Computed values

Q: What does r2SCAN meta-GGA give for near-interfacial V_O in an amorphous Al2O3/InGaZn4O7 bilayer, both layers amorphous (site with 1 In and 3 Zn neighbors in amorphous InGaZn4O7, 3.7 Å away from interface 1) (remark: one site in one model; shallow levels aren't counted; a lower structure may be missing)?
A: The stable charge state at the VBM of amorphous InGaZn4O7 is 2 e and the charge state of lowest formation energy at the conduction band minimum of amorphous InGaZn4O7 is 0.00 e.

Q: What does TASK give for O vacancy with added H near the amorphous HfO2/amorphous InGaZn4O7 interface (z = 1.0 Å into amorphous HfO2, with z = 0 at interface 1) (remark: one site in one model; shallow levels aren't counted; the passivant doesn't stay bonded at the defect; includes a wider rearrangement of the stack; its depth differs with its charge)?
A: The stable charge state at the VBM of amorphous InGaZn4O7 is 3 e and the charge state of lowest formation energy at the conduction band minimum of amorphous InGaZn4O7 is 1 e.